{"formula": "CHC adsorbed on Rh(211)", "xc": "rev-vdW-DF2", "shortest bond from adsorbate C to surface Rh [Å]": 2.01, "C-C bond length within the adsorbate [Å]": 1.41, "C-H bond length within the adsorbate [Å]": 1.10}